Relaxed structures from a DFT study of Ti(OiPr)4 adsorbed on hydroxylated bixbyite In2O3(111), with 3.4 bridging OH per nm²

They can include metastable forms and reference structures, such as a clean host or a free molecule. Learned potentials proposed many of the starting structures, and made any amorphous part.

A slab (C12H40In48O82Ti), relaxed in r2SCAN+rVV10 with the first 49 atoms held:
183
Lattice="14.3236 0 0 -7.1618 12.4046 0 0 0 35" pbc="T T F"
H 4.276 0.312 5.001
H 11.913 3.546 5
H 5.291 8.563 5
H 0.086 6.326 5.257
H -1.729 9.163 5.256
H 1.632 9.319 5.257
O 4.125 0.157 5.938
O 12.12 3.493 5.937
O 5.232 8.755 5.94
O -0.043 6.332 6.211
O 1.694 9.202 6.211
O -1.659 9.272 6.21
O 3.449 5.996 6.622
O -3.696 6.417 6.621
O 0.241 12.394 6.621
O 8.838 3.029 6.812
O 5.363 3.233 6.812
O 7.277 6.14 6.812
O 10.528 0.131 6.859
O 2.008 3.218 6.858
O 8.942 9.053 6.859
In -1.904 5.331 7.169
In 3.492 8.091 7.17
In -1.595 11.385 7.169
In 3.666 1.933 7.328
In 7.031 1.986 7.265
In 10.812 2.209 7.328
In 9.084 5.096 7.264
In 5.364 5.319 7.264
In 7 8.26 7.328
In -0.003 8.269 7.389
In 1.7 5.216 7.525
In -3.497 8.32 7.525
In 1.79 11.269 7.525
In 0.347 2.245 7.673
In -5.394 10.978 7.673
In 5.04 11.583 7.672
O 1.87 0.644 7.817
O 12.826 1.298 7.816
O 6.782 10.46 7.818
O -0.257 4.351 8.133
O 3.517 10.007 8.134
O -3.268 10.448 8.133
O 5.279 0.783 8.196
O 11.002 4.181 8.196
O 5.197 7.437 8.195
O -1.653 7.294 8.305
O 1.667 7.327 8.305
O -0.021 10.185 8.306
O 7.325 2.255 9.339
O 5.482 4.961 9.334
O 8.727 5.214 9.352
O 10.534 1.852 9.532
O 3.478 2.352 9.509
O 7.461 8.198 9.554
O 1.952 4.888 9.678
O -3.918 8.266 9.702
O 1.949 11.646 9.69
O 0.293 2.016 9.835
O -5.558 11.141 9.834
O 5.253 11.647 9.836
In 12.531 1.346 10.143
In 6.886 10.186 10.148
In 2.061 0.874 10.154
In 5.419 1.289 10.199
In 10.492 4.058 10.224
In 5.591 7.066 10.211
In 0.011 4.133 10.291
In -3.574 10.335 10.295
In 3.563 10.34 10.3
In 7.177 4.14 10.406
In 3.828 4.224 10.443
In 1.798 6.932 10.442
In 8.756 1.197 10.48
In 8.913 6.976 10.545
In -2.064 7.381 10.458
In 0.25 10.473 10.454
O -0.284 6.251 10.75
O 1.884 9.03 10.774
O -1.614 9.512 10.789
O -1.929 3.386 10.909
O 5.184 9.043 10.922
O -3.26 12.396 10.935
O 6.865 0.031 11.117
O 3.776 6.426 11.119
O 10.836 5.937 11.179
O 5.578 3.055 11.347
O 7.007 6.038 11.447
O 8.893 3.345 11.459
O 12.651 0.925 12.274
O 1.651 0.985 12.289
O 7.181 10.508 12.274
O 0.29 3.918 12.442
O 3.312 4.068 12.444
O -3.91 10.213 12.426
O 9.115 0.812 12.48
O 3.597 10.668 12.476
O 9.03 7.415 12.598
O 1.508 6.978 12.779
O -1.824 7.606 12.825
O 0.336 10.181 12.817
In -0.301 6 12.913
In 2.094 9.095 12.952
In -1.831 9.662 12.987
In -1.685 3.027 13.054
In 5.338 9.446 13.064
In -3.689 12.343 13.092
In -0.001 0.011 13.183
In 3.49 6.053 13.301
In 0.128 12.359 13.297
In 1.886 2.922 13.447
In 5.193 3.152 13.411
In -3.578 6.406 13.429
In 8.739 9.334 13.43
In 10.844 0.167 13.459
In 8.938 2.842 13.534
In 7.232 6.329 13.556
O -1.952 5.019 13.685
O 6.965 2.05 13.78
O 3.776 8.15 13.768
O -1.824 11.586 13.788
O 5.432 5.213 13.874
O 3.651 1.831 14.048
O 10.93 2.239 14.017
O 8.992 5.03 14.047
O 6.875 8.381 14
O 0.018 1.945 14.381
O -5.51 11.443 14.376
O 5.465 11.472 14.388
O -3.967 8.495 14.633
O 2.132 4.791 14.674
O 1.922 11.902 14.692
H -0.144 1.952 15.33
H 5.537 11.336 15.339
H -5.415 11.539 15.329
H -1.063 6.825 15.411
H -4.129 8.233 15.544
H 2.29 4.766 15.621
H 5.169 7.494 15.737
H 1.877 11.873 15.651
O 8.699 3.173 15.848
O 10.718 5.912 15.807
H 7.643 1.455 15.935
H -1.36 4.372 15.878
O 7.568 6.171 15.897
Ti 9.053 5.024 16.051
H -2.019 8.02 16.292
H 7.286 8.8 16.266
H 6.123 3.32 16.414
H 4.986 5.865 16.402
C -1.534 7.047 16.372
C 7.965 2.231 16.635
C 5.357 6.869 16.612
C -2.523 5.952 16.738
C -1.849 4.591 16.829
C 6.836 6.825 16.944
H 11.738 3.811 17.029
H -0.75 7.104 17.129
H 9.79 1.258 17.224
C 6.717 2.872 17.215
C 7.42 8.209 17.175
H 8.485 8.142 17.412
H 4.807 7.283 17.462
H -1.108 4.586 17.633
C 8.865 1.611 17.687
H 6.102 2.122 17.718
H -2.959 6.2 17.715
H 6.974 6.217 17.845
H 6.974 3.653 17.934
O 9.169 5.043 17.868
H 6.914 8.704 18.009
H 8.363 0.766 18.165
H 9.12 2.336 18.459
H 10.694 3.407 19.281
C 9.218 5.002 19.272
H 11.365 5.02 19.545
H 9.859 7.048 19.504
H 8.377 4.377 19.613
H 8.103 6.843 19.562
C 10.516 4.369 19.761
C 9.053 6.399 19.855
H 10.469 4.215 20.84
H 9.094 6.359 20.945

A slab (C12H40In48O82Ti), relaxed in r2SCAN+rVV10 with the first 49 atoms held:
183
Lattice="14.3236 0 0 -7.1618 12.4046 0 0 0 35" pbc="T T F"
H 4.276 0.312 5.001
H 11.913 3.546 5
H 5.291 8.563 5
H 0.086 6.326 5.257
H -1.729 9.163 5.256
H 1.632 9.319 5.257
O 4.125 0.157 5.938
O 12.12 3.493 5.937
O 5.232 8.755 5.94
O -0.043 6.332 6.211
O 1.694 9.202 6.211
O -1.659 9.272 6.21
O 3.449 5.996 6.622
O -3.696 6.417 6.621
O 0.241 12.394 6.621
O 8.838 3.029 6.812
O 5.363 3.233 6.812
O 7.277 6.14 6.812
O 10.528 0.131 6.859
O 2.008 3.218 6.858
O 8.942 9.053 6.859
In -1.904 5.331 7.169
In 3.492 8.091 7.17
In -1.595 11.385 7.169
In 3.666 1.933 7.328
In 7.031 1.986 7.265
In 10.812 2.209 7.328
In 9.084 5.096 7.264
In 5.364 5.319 7.264
In 7 8.26 7.328
In -0.003 8.269 7.389
In 1.7 5.216 7.525
In -3.497 8.32 7.525
In 1.79 11.269 7.525
In 0.347 2.245 7.673
In -5.394 10.978 7.673
In 5.04 11.583 7.672
O 1.87 0.644 7.817
O 12.826 1.298 7.816
O 6.782 10.46 7.818
O -0.257 4.351 8.133
O 3.517 10.007 8.134
O -3.268 10.448 8.133
O 5.279 0.783 8.196
O 11.002 4.181 8.196
O 5.197 7.437 8.195
O -1.653 7.294 8.305
O 1.667 7.327 8.305
O -0.021 10.185 8.306
O 7.325 2.256 9.341
O 5.48 4.957 9.335
O 8.726 5.211 9.352
O 10.532 1.853 9.535
O 3.481 2.352 9.512
O 7.462 8.198 9.55
O 1.953 4.888 9.679
O -3.917 8.266 9.7
O 1.948 11.648 9.691
O 0.294 2.016 9.836
O -5.557 11.141 9.833
O 5.253 11.648 9.834
In 12.532 1.346 10.141
In 6.887 10.186 10.145
In 2.062 0.875 10.155
In 5.419 1.29 10.2
In 10.492 4.057 10.224
In 5.591 7.064 10.211
In 0.012 4.134 10.292
In -3.574 10.335 10.294
In 3.563 10.337 10.293
In 7.177 4.14 10.409
In 3.829 4.224 10.449
In 1.798 6.932 10.444
In 8.754 1.198 10.484
In 8.913 6.975 10.54
In -2.063 7.38 10.456
In 0.25 10.473 10.454
O -0.284 6.25 10.751
O 1.884 9.03 10.774
O -1.616 9.513 10.785
O -1.928 3.385 10.91
O 5.186 9.041 10.914
O -3.259 12.396 10.936
O 6.865 0.035 11.121
O 3.776 6.426 11.12
O 10.838 5.937 11.177
O 5.586 3.05 11.36
O 7.007 6.037 11.446
O 8.894 3.349 11.465
O 12.652 0.926 12.272
O 1.653 0.987 12.292
O 7.183 10.513 12.268
O 0.288 3.918 12.446
O 3.314 4.069 12.449
O -3.908 10.213 12.428
O 9.11 0.82 12.489
O 3.602 10.668 12.459
O 9.031 7.42 12.587
O 1.507 6.982 12.782
O -1.822 7.605 12.822
O 0.33 10.18 12.804
In -0.301 6 12.915
In 2.093 9.104 12.955
In -1.83 9.662 12.983
In -1.685 3.027 13.055
In 5.336 9.447 13.054
In -3.686 12.344 13.093
In 0.001 0.011 13.183
In 3.49 6.055 13.302
In 0.127 12.359 13.3
In 10.848 0.159 13.443
In 1.889 2.924 13.448
In 5.203 3.152 13.427
In -3.581 6.409 13.424
In 8.74 9.332 13.424
In 8.941 2.856 13.54
In 7.231 6.331 13.556
O -1.958 5.02 13.686
O 6.977 2.048 13.825
O 3.774 8.156 13.766
O -1.822 11.585 13.789
O 5.432 5.216 13.876
O 3.655 1.831 14.049
O 10.932 2.229 14.02
O 6.872 8.384 13.98
O 8.986 5.046 14.058
O 0.018 1.943 14.382
O -5.509 11.436 14.377
O 5.465 11.47 14.384
O -3.964 8.464 14.625
O 2.128 4.793 14.675
O 1.946 11.809 14.654
H -0.144 1.949 15.331
H 5.53 11.332 15.334
H -5.418 11.532 15.33
H -1.074 6.829 15.436
H -4.108 8.214 15.543
H 2.289 4.767 15.622
H 1.921 11.755 15.613
H 5.129 7.454 15.734
O 10.736 5.893 15.843
O 8.756 3.199 15.856
H -1.355 4.343 15.864
O 7.585 6.225 15.889
H 7.997 1.336 15.964
Ti 9.059 5.049 16.07
H 7.158 8.874 16.163
C -1.523 7.022 16.413
H -2.013 7.995 16.372
H 10.419 1.295 16.479
H 5.033 5.842 16.458
C 5.364 6.868 16.625
C 8.424 2.067 16.659
C -1.82 4.555 16.828
C -2.501 5.915 16.767
C 6.852 6.899 16.921
H 11.774 3.771 17.042
C 7.374 8.319 17.077
H 6.492 2.852 17.171
H -0.722 7.063 17.155
H 8.453 8.317 17.249
C 9.692 1.495 17.269
H 4.816 7.289 17.472
H -1.058 4.548 17.613
C 7.352 2.407 17.677
H 9.479 0.571 17.815
H -2.928 6.135 17.754
H 7.034 6.343 17.848
O 9.126 5.106 17.885
H 6.893 8.809 17.928
H 10.135 2.208 17.965
H 7.017 1.499 18.183
H 7.722 3.107 18.425
C 9.089 5.238 19.285
H 8.547 7.337 19.265
H -4.037 7.037 19.385
H 11.12 4.566 19.566
H 8.087 4.928 19.621
H 9.912 3.278 19.707
C 9.302 6.687 19.703
C 10.12 4.323 19.932
H 9.243 6.774 20.79
H 10.106 4.449 21.016

A slab (C12H40In48O82Ti), relaxed in r2SCAN+rVV10 with the first 49 atoms held:
183
Lattice="14.3236 0 0 -7.1618 12.4046 0 0 0 35" pbc="T T F"
H 4.276 0.312 5.001
H 11.913 3.546 5
H 5.291 8.563 5
H 0.086 6.326 5.257
H -1.729 9.163 5.256
H 1.632 9.319 5.257
O 4.125 0.157 5.938
O 12.12 3.493 5.937
O 5.232 8.755 5.94
O -0.043 6.332 6.211
O 1.694 9.202 6.211
O -1.659 9.272 6.21
O 3.449 5.996 6.622
O -3.696 6.417 6.621
O 0.241 12.394 6.621
O 8.838 3.029 6.812
O 5.363 3.233 6.812
O 7.277 6.14 6.812
O 10.528 0.131 6.859
O 2.008 3.218 6.858
O 8.942 9.053 6.859
In -1.904 5.331 7.169
In 3.492 8.091 7.17
In -1.595 11.385 7.169
In 3.666 1.933 7.328
In 7.031 1.986 7.265
In 10.812 2.209 7.328
In 9.084 5.096 7.264
In 5.364 5.319 7.264
In 7 8.26 7.328
In -0.003 8.269 7.389
In 1.7 5.216 7.525
In -3.497 8.32 7.525
In 1.79 11.269 7.525
In 0.347 2.245 7.673
In -5.394 10.978 7.673
In 5.04 11.583 7.672
O 1.87 0.644 7.817
O 12.826 1.298 7.816
O 6.782 10.46 7.818
O -0.257 4.351 8.133
O 3.517 10.007 8.134
O -3.268 10.448 8.133
O 5.279 0.783 8.196
O 11.002 4.181 8.196
O 5.197 7.437 8.195
O -1.653 7.294 8.305
O 1.667 7.327 8.305
O -0.021 10.185 8.306
O 5.445 4.923 9.34
O 8.714 5.153 9.342
O 7.313 2.228 9.357
O 3.487 2.367 9.532
O 7.471 8.196 9.501
O 10.528 1.83 9.561
O 1.939 4.91 9.698
O -3.901 8.261 9.681
O 1.947 11.66 9.706
O 0.295 2.034 9.832
O -5.563 11.138 9.831
O 5.273 11.641 9.822
In 2.05 0.876 10.133
In 6.893 10.17 10.145
In 5.396 1.316 10.207
In 12.543 1.337 10.152
In 10.484 4.013 10.209
In 5.576 7.049 10.196
In 0.002 4.158 10.299
In -3.588 10.325 10.288
In 3.583 10.307 10.279
In 7.148 4.101 10.407
In 8.91 6.96 10.444
In -2.057 7.376 10.449
In 3.803 4.238 10.491
In 1.776 6.986 10.488
In 0.267 10.478 10.459
In 8.754 1.176 10.562
O -0.283 6.265 10.789
O 1.879 9.075 10.844
O -1.606 9.525 10.761
O -1.929 3.385 10.921
O 5.226 9.007 10.913
O -3.279 12.386 10.909
O 6.853 0.057 11.128
O 10.839 5.903 11.116
O 3.754 6.445 11.115
O 8.883 3.258 11.443
O 7.016 6.019 11.357
O 5.595 3.028 11.473
O 12.675 0.926 12.272
O 1.617 0.994 12.264
O 7.21 10.468 12.278
O 3.724 10.7 12.348
O 9.031 7.47 12.449
O -3.928 10.175 12.426
O 0.262 3.955 12.463
O 3.296 4.128 12.499
O 9.019 0.79 12.685
O 1.478 7.087 12.841
O -1.879 7.602 12.787
In -1.839 9.659 12.925
O 0.295 10.246 12.87
In -0.31 6.047 12.976
In -3.765 12.354 13.045
In -1.661 3.048 13.068
In 2.158 9.324 13.115
In 5.397 9.413 13.073
In 7.165 12.389 13.179
In 3.456 6.153 13.295
In -3.657 6.338 13.299
In -0.029 12.391 13.283
In 10.892 0.11 13.448
In 7.292 6.301 13.424
In 8.751 9.286 13.437
In 1.857 2.947 13.451
In 9.02 2.942 13.534
In 5.127 3.259 13.561
O -1.939 11.593 13.702
O -1.986 5.05 13.78
O 5.439 5.337 13.822
O 3.807 8.205 13.767
O 8.972 5.062 13.876
O 3.607 1.835 14.022
O 6.964 2.111 14.029
O 10.971 2.212 13.981
O 6.936 8.303 14.044
O 0.033 1.936 14.385
O -5.481 11.415 14.37
O 5.55 11.43 14.361
O 2.075 4.825 14.659
O -4.072 8.159 14.677
O 2.615 11.079 14.673
H 1.914 11.478 15.203
H -0.117 1.944 15.337
H 5.515 11.279 15.311
H -5.398 11.564 15.317
H -0.522 10.502 15.49
O 7.263 0.029 15.596
H 1.984 4.918 15.611
H -4.225 8.015 15.615
O 8.775 2.766 15.813
H 10.304 4.098 15.816
Ti 7.124 1.932 16.038
O 5.654 3.107 15.986
H 4.13 5.393 16.045
H -2.442 11.954 16.013
C -0.429 11.272 16.267
H 3.042 3.024 16.376
H 11.192 1.951 16.481
C 9.749 3.518 16.56
H 5.734 5.667 16.705
C -1.82 11.549 16.811
H 8.387 5.136 16.916
C 4.777 5.181 16.895
H 1.482 10.438 16.87
C 4.957 3.688 17.091
C 10.706 2.563 17.242
H -2.272 10.62 17.17
C 3.641 2.954 17.286
C 0.544 10.766 17.319
H 3.818 1.894 17.481
C 9.041 4.479 17.494
H -1.788 12.257 17.64
O 7.105 1.686 17.844
H 11.47 3.124 17.787
H 4.335 5.615 17.796
H 0.105 9.916 17.847
H 10.18 1.919 17.944
H 5.583 3.541 17.973
H 9.771 5.095 18.024
H 0.766 11.545 18.046
H 3.081 3.379 18.124
H 8.439 3.941 18.229
H 6.609 0.269 19.213
C 7.028 1.285 19.195
H 9.077 0.582 19.262
H 5.087 2.173 19.59
C 8.412 1.237 19.824
H 8.854 2.235 19.856
C 6.097 2.181 20
H 6.464 3.21 20.012
H 8.34 0.859 20.845
H 6.051 1.823 21.03

A slab (C12H40In48O82Ti), relaxed in r2SCAN+rVV10 with the first 49 atoms held:
183
Lattice="14.3236 0 0 -7.1618 12.4046 0 0 0 35" pbc="T T F"
H 4.276 0.312 5.001
H 11.913 3.546 5
H 5.291 8.563 5
H 0.086 6.326 5.257
H -1.729 9.163 5.256
H 1.632 9.319 5.257
O 4.125 0.157 5.938
O 12.12 3.493 5.937
O 5.232 8.755 5.94
O -0.043 6.332 6.211
O 1.694 9.202 6.211
O -1.659 9.272 6.21
O 3.449 5.996 6.622
O -3.696 6.417 6.621
O 0.241 12.394 6.621
O 8.838 3.029 6.812
O 5.363 3.233 6.812
O 7.277 6.14 6.812
O 10.528 0.131 6.859
O 2.008 3.218 6.858
O 8.942 9.053 6.859
In -1.904 5.331 7.169
In 3.492 8.091 7.17
In -1.595 11.385 7.169
In 3.666 1.933 7.328
In 7.031 1.986 7.265
In 10.812 2.209 7.328
In 9.084 5.096 7.264
In 5.364 5.319 7.264
In 7 8.26 7.328
In -0.003 8.269 7.389
In 1.7 5.216 7.525
In -3.497 8.32 7.525
In 1.79 11.269 7.525
In 0.347 2.245 7.673
In -5.394 10.978 7.673
In 5.04 11.583 7.672
O 1.87 0.644 7.817
O 12.826 1.298 7.816
O 6.782 10.46 7.818
O -0.257 4.351 8.133
O 3.517 10.007 8.134
O -3.268 10.448 8.133
O 5.279 0.783 8.196
O 11.002 4.181 8.196
O 5.197 7.437 8.195
O -1.653 7.294 8.305
O 1.667 7.327 8.305
O -0.021 10.185 8.306
O 7.311 2.245 9.33
O 5.443 4.945 9.33
O 8.719 5.213 9.33
O 10.547 1.846 9.526
O 3.483 2.344 9.525
O 7.446 8.212 9.525
O 1.942 4.883 9.691
O -3.906 8.276 9.69
O 1.956 11.646 9.69
O 0.29 2.024 9.844
O -5.557 11.138 9.844
O 5.258 11.647 9.845
In 2.059 0.872 10.163
In 5.414 1.281 10.208
In 12.535 1.349 10.163
In 10.501 4.052 10.207
In 5.559 7.07 10.206
In 6.884 10.182 10.161
In 0.001 4.139 10.312
In -3.578 10.33 10.31
In 3.571 10.336 10.31
In 7.157 4.135 10.363
In 8.759 1.198 10.466
In 3.815 4.214 10.47
In 1.785 6.926 10.455
In 8.901 6.99 10.469
In -2.058 7.391 10.456
In 0.266 10.488 10.455
O -0.292 6.253 10.777
O 1.886 9.024 10.776
O -1.599 9.525 10.774
O -1.934 3.394 10.945
O 5.184 9.034 10.944
O -3.262 12.38 10.948
O 6.875 0.047 11.137
O 10.838 5.933 11.14
O 3.761 6.42 11.139
O 5.599 3.041 11.38
O 8.883 3.33 11.375
O 6.991 6.032 11.379
O 1.658 0.989 12.293
O 12.644 0.951 12.298
O 7.179 10.472 12.288
O 9.128 0.845 12.472
O 0.268 3.952 12.489
O 3.324 4.064 12.476
O 9.015 7.487 12.476
O -3.869 10.183 12.478
O 3.593 10.663 12.482
O 1.491 6.981 12.814
O -1.863 7.619 12.813
O 0.368 10.207 12.818
In -0.348 6.03 12.956
In 2.11 9.087 12.955
In -1.768 9.687 12.954
In -1.68 3.05 13.107
In 5.361 9.431 13.103
In -3.691 12.33 13.109
In -7.16 12.403 13.193
In 7.326 0.002 13.33
In 3.497 6.053 13.331
In 10.652 6.349 13.332
In 8.954 2.953 13.444
In 7.282 6.291 13.45
In 10.844 0.172 13.458
In 1.883 2.921 13.475
In 5.227 3.163 13.451
In 8.749 9.311 13.467
O -2.005 5.051 13.786
O 3.789 8.147 13.787
O -1.791 11.612 13.787
O 7.047 2.118 13.906
O 8.956 5.049 13.906
O 5.468 5.235 13.904
O 10.886 2.276 14.031
O 3.676 1.828 14.058
O 6.904 8.303 14.053
O -5.497 11.398 14.344
O 0.045 1.932 14.39
O 5.464 11.469 14.358
O 2.174 4.781 14.708
O -4.108 8.136 14.706
O 1.942 11.904 14.714
H 5.63 11.355 15.314
H -5.503 11.567 15.31
H -0.063 1.84 15.354
H -4.237 8.001 15.649
H 2.342 4.744 15.653
H 1.89 12.098 15.655
H 11.971 1.734 15.889
H 3.234 0.836 16.142
H 6.07 9.041 16.098
H 3.802 10.096 16.233
H -3.317 10.834 16.281
H -1.211 3.871 16.389
H 11.414 3.913 16.834
C 12.277 1.95 16.919
O -5.482 12.183 16.938
H 3.837 8.52 17.012
C 5.735 9.527 17.025
O 6.212 10.88 16.968
C 3.024 0.269 17.06
O -0.743 1.379 17.109
C -1.949 3.454 17.076
C 4.219 9.54 17.076
C -3.193 11.491 17.145
H -2.159 11.838 17.145
H 11.243 0.235 17.734
H 10.275 1.717 17.66
Ti 7.178 12.236 17.674
C 11.272 1.32 17.865
H 3.871 9.994 18.009
H -1.669 3.717 18.1
H 7.447 8.843 18.145
H -3.38 10.919 18.057
H 2.417 2.023 18.159
H 6.038 7.777 18.235
C 6.357 8.82 18.212
C 3.127 1.197 18.254
H 4.132 1.618 18.318
H 11.522 1.543 18.905
H 6.055 9.301 19.146
H 2.914 0.655 19.179
O 7.254 12.163 19.452
H -0.926 2.092 20.29
H 0.84 2.124 20.384
C -0.039 0.194 20.789
C -0.062 1.712 20.838
H 4.99 12.316 20.857
H 5.925 10.889 21.335
H -6.316 12.233 21.328
C 5.877 11.976 21.395
H -0.122 2.061 21.87
H 5.778 12.262 22.444

The free adsorbate (C12H28O4Ti), relaxed in r2SCAN+rVV10:
45
C12H28O4Ti
Ti 0.076 0.289 -0.209
C 1.666 -0.479 2.936
C 0.207 -0.066 2.839
C -0.025 1.353 3.331
O -0.241 -0.18 1.504
H 1.8 -1.496 2.565
H 2.282 0.193 2.334
H 2.013 -0.438 3.97
H -0.403 -0.757 3.437
H 0.575 2.053 2.744
H -1.075 1.626 3.225
H 0.256 1.45 4.381
C 3.224 -1.068 -0.986
C 3.086 0.442 -0.875
C 3.359 1.143 -2.194
O 1.791 0.788 -0.427
H 3.011 -1.544 -0.027
H 2.52 -1.451 -1.727
H 4.236 -1.341 -1.29
H 3.792 0.813 -0.119
H 3.224 2.22 -2.088
H 4.38 0.949 -2.529
H 2.667 0.782 -2.957
C -2.89 1.588 -2.065
C -2.402 1.785 -0.64
C -2.823 3.125 -0.062
O -0.985 1.709 -0.615
H -3.981 1.601 -2.109
H -2.505 2.387 -2.702
H -2.534 0.634 -2.459
H -2.815 0.983 -0.007
H -2.412 3.934 -0.669
H -2.448 3.235 0.956
H -3.911 3.216 -0.046
C -2.382 -2.3 -0.608
C -0.976 -2.407 -1.175
C -0.1 -3.342 -0.358
O -0.386 -1.122 -1.235
H -2.873 -3.275 -0.602
H -2.985 -1.614 -1.204
H -2.338 -1.927 0.418
H -1.031 -2.776 -2.208
H -0.52 -4.349 -0.34
H 0.904 -3.392 -0.779
H -0.03 -2.975 0.669
